Simulation summary

## reaction Zn(CH3)2(g) + Si2H6(g) → Zn(SiH3)(CH3)(g) + SiH3CH3(g)
ωB97X-D3(BJ) results
ΔSr(T = 298 K, P = 1 bar): -0.2 J/(mol K)
ΔZPE_rxn: 3.0 kJ mol⁻¹

## LaMg2Pd (Cmcm), r2SCAN-relaxed structure, a < c < b
r²SCAN + Boltzmann transport with a constant mean free path results
remark: this method missed its lab check; the mean Hall coefficient's sign depends on the scattering that is assumed; so anisotropic that a polycrystal's value can lie far from the mean
ordinary RH (B ∥ a, B → 0, 295 K): 8.95 ×10⁻¹⁰ m³/C
295 K ordinary Hall coeff. (low field, B along b, − for electrons, + for holes): -1.51 ×10⁻¹⁰ m³/C
ordinary weak-field Hall coefficient at 295 K with the field along the c axis (negative for electron-like carriers): -3.36 ×10⁻¹⁰ m³/C
orientationally averaged weak-field ordinary Hall coefficient at 295 K: 1.36 ×10⁻¹⁰ m³/C

## NH2O⁻ attack on SiH(SiH3)2-H (a cluster representing silicon) with Si–H cleavage in water, explicit solvation by 3 further H2O, 1 mol dm⁻³ etchant, by an associative mechanism
PBE0-D3(BJ)/SMD//B3LYP-D4 results
remark: this method missed its lab check
effective activation Gibbs energy at 25 °C (maximum rise above the lowest preceding minimum, reactants included): 70.4 kJ mol⁻¹
log10 k (Eyring, per bond, k in s⁻¹, 25 °C, 1 M etchant): 0.5

## GaInO4Zn (P2/m), vacancy–W defect pair (VGa–WIn), cation-ordered phase, lowest-total-energy configuration at each defect charge
HSE06 hybrid DFT results
remark: the supercell may bias an open shell's anisotropy; it may have changed its form; not checked against measurements
thermodynamic transition level ε(+2/+1) relative to the valence band maximum at a hydrostatic volumetric strain of +1.5%: 0.743 eV
ε(+2/+1) − E_VBM at -2% biaxial (001) strain: 0.769 eV

## clean tungsten (110) surface, (cyclopentadienyl)trimethoxohafnium adsorbed on a full inhibitor layer of aniline (bound by aniline → C6H6N* + ½ H2; 2.0 per nm²), less one molecule per cell,, lateral cell area: 1.48 nm²
r²SCAN+rVV10 results
remark: not checked against measurements
molecular ΔE_ads (negative for binding): -3.08 eV

## Si vacancy on Ni-terminated δ-Ni2Si(100), unreconstructed surface, lowest-energy termination
RPBE + transition-state theory with r²SCAN vibrations results
remark: the same calculation in r2SCAN missed its lab check on pure metals' adatoms; its lowest form is Ni vacancy plus Ni on Si's site; a lower path may exist
log10 D of the defect itself, not weighted by its concentration, in cm²/s at 300 °C along [010]: -13.8
log10 surface mass diffusivity δD [cm³/s], stoichiometric crystal, [010] direction, 100 °C: -46.3
log10 surface mass diffusivity δD [cm³/s], stoichiometric crystal, [010] direction, 300 °C: -33.7
log10 surface mass diffusivity δD [cm³/s], stoichiometric crystal, [010] direction, 400 °C: -30.3

## splitting of chemisorbed CH3C(CH2)N into adsorbed CH2C(CH2)N and a hydrogen adatom on Si-terminated TaSi2(10-12)
rev-vdW-DF2 results
remark: this method missed its lab check; the surface itself rearranges
forward activation barrier from the adsorbed reactant: 1.29 eV

## an adlayer of PhEt on Mo(111), 1.55 nm² cell, PhEt: ethylbenzene
rev-vdW-DF2 results
remark: lies above a mixture of thinner and denser layers in rev-vdW-DF2
electron work function at a surface coverage of 1.3 nm⁻²: 3.43 eV
average Bader charge per adsorbate at a coverage of 1.3 nm⁻²: -1.19 e

## amorphous indium gallium zinc oxide with an atomic ratio of In:Ga:Zn = 1:1:2, O atom (bonded to 2 In and 2 Zn; 3.96 Å from the defect) at interstitial H (charge +1; as a hydroxyl; nearest metals Zn at 2.2 Å, Zn at 2.4 Å, Zn at 2.5 Å, Ga at 2.5 Å and In at 2.7 Å)
r2SCAN meta-GGA results
remark: not checked against measurements; a learned potential made the glass; without the cell's charged background, about 0.2 eV higher per unit of positive charge; with the core hole its sign may differ
initial-state oxygen 1s core-electron binding energy minus its mean value in the film without defects: 0.29 eV
initial-state ΔBE(O 1s) vs. the same atom without the defect: -0.05 eV

## α-cristobalite SiO2(101) with 4.9 single silanols per nm², etch step (*O)Si(CH3)3 + HCl(g) → *OH + SiCl(CH3)3(g) (HCl breaking the last Si-O back bond), 1.63 nm² cell
RPBE//r²SCAN+rVV10 results
remark: not checked against measurements
energy change on adsorption of the intact reactant (negative if bound): 0.30 eV
energy of reaction for infinitely separated reactants and products: -0.16 eV
ΔE (separated reactants → adsorbed products): -0.06 eV
E_des of the gaseous product: -0.10 eV

## the gas-phase ion-pair formation e⁻ + AsH(tBu) → As(tBu)⁺ (rearranged) + H⁻ + e⁻
r²SCAN-D4//ωB97X-D3(BJ) results
remark: not checked against measurements
0 K thermochemical threshold energy: 10.01 eV

## the reaction CCCHO* → CCCO* + H* on Ru(10-15)
RPBE//rev-vdW-DF2 results
remark: not checked against measurements
reaction energy E_rxn, non-interacting separate adsorbates: -0.23 eV